{"compound": "InNiRhZr", "space_group": "F-43m", "system": "point defect Ga_In, 1/8 substitution", "method": "r²SCAN+rVV10", "mean density of states in a window of roughly ±0.4 eV centred on E_F [states/eV per atom]": 0.743}
{"compound": "CoFeAs", "space_group": "P31m", "system": "point defect Rh_Co, 1/9 substitution", "method": "EV93", "mean density of states in a window of roughly ±0.4 eV centred on E_F [states/eV per atom]": 0.859, "spin polarization ratio near the Fermi energy [%]": -49.87, "cell spin magnetic moment [μB]": 21.65, "maximum atom-resolved spin moment [μB]": 2.484}
{"compound": "URuSi", "space_group": "Pnma", "system": "Lu substituting for U, 1 in 8", "method": "LDA", "remark": "doubtful: the cells may be in different spin or electronic states, so their differences needn't come from the stated change", "mean density of states in a window of roughly ±0.4 eV centred on E_F [states/eV per atom]": 1.440}
{"compound": "SrWGaO5", "space_group": "C2/c", "method": "v2-sregTM", "mean density of states in a window of roughly ±0.4 eV centred on E_F [states/eV per atom]": 0.351}
{"compound": "AlGa4Cu3La2", "space_group": "P-4m2", "system": "neutral point defect V_Ga (site 2 of 3), 30-site supercell", "method": "HSEsol", "mean density of states in a window of roughly ±0.4 eV centred on E_F [states/eV per atom]": 0.418}
{"compound": "Ga4Cr", "space_group": "R-3m", "system": "point defect W_Cr, 1/5 substitution", "method": "LDA", "mean density of states in a window of roughly ±0.4 eV centred on E_F [states/eV per atom]": 0.248}
{"compound": "Ag3Au8Sr", "space_group": "Cm", "method": "EV93", "mean density of states in a window of roughly ±0.4 eV centred on E_F [states/eV per atom]": 0.278}
{"compound": "ε-FeSi-type nickel monosilicide", "system": "point defect Nb_Si, 1/16 substitution", "method": "PBEsol", "mean density of states in a window of roughly ±0.4 eV centred on E_F [states/eV per atom]": 0.432}
{"compound": "Pt2YGe", "space_group": "P6_3/mmc", "system": "point defect Pd_Pt, 1/16 substitution", "method": "HSEsol", "mean density of states in a window of roughly ±0.4 eV centred on E_F [states/eV per atom]": 0.280}
{"compound": "delta-SnAu", "system": "point defect Pd_Sn, 25% Pd-doped", "method": "vdW-DF3-opt2", "mean density of states in a window of roughly ±0.4 eV centred on E_F [states/eV per atom]": 0.465}
{"compound": "Co4SnSb12", "space_group": "Im-3", "system": "Fe substituting for Co, 1 in 8", "method": "r2SCAN", "remark": "doubtful: the cells may differ in a second way, such as a distortion that only some of them made, so their differences needn't come from the stated change", "mean density of states in a window of roughly ±0.4 eV centred on E_F [states/eV per atom]": 0.323}
{"compound": "In4SnMnS8", "space_group": "R3m", "method": "LDA", "remark": "not the ground state", "mean density of states in a window of roughly ±0.4 eV centred on E_F [states/eV per atom]": 0.315, "spin polarization ratio near the Fermi energy [%]": -55.25, "maximum atom-resolved spin moment [μB]": 1.409}